Li$_{2}$MnV(P$_{2}$O$_{7}$)$_{2}$ (P1)
functional: r2SCAN+U
net magnetization: 0.27 Bohr magnetons per atom